PBEsol gives GaNV2 MAX phase (temperature: 300) (remark: without scattering by electrons; metallic, and in good metals electrons carry most of the heat; the lattice part leaves out scattering by electrons, so may be too high) a phonon thermal conductivity κ_ph in the best heat-conducting direction at 300 K (Boltzmann transport, PBEsol functional) of 18.80 W/(m K), a directionally averaged isotopically pure lattice thermal conductivity κ_lat at 300 K from the Boltzmann transport equation with the PBEsol functional of 16.26 W/(m K), a PBEsol lattice thermal conductivity κ_a at T = 300 K from the Peierls–Boltzmann equation of 18.80 W/(m K), a BTE-calculated LTC parallel to the b axis at 300 K using the PBEsol functional of 18.80 W/(m K) and a c-axis lattice thermal conductivity at 300 K (BTE, PBEsol) of 10.29 W/(m K).